{"compound": "Al5CoY", "space_group": "P4/mmm", "system": "+3% uniaxial strain along [100]", "method": "OFR2", "volume [Å³ per atom]": 17.2}
{"compound": "Cd3HgSe7Zn3", "space_group": "R3m", "method": "GGA-PBEsol", "volume [Å³ per atom]": 25.7}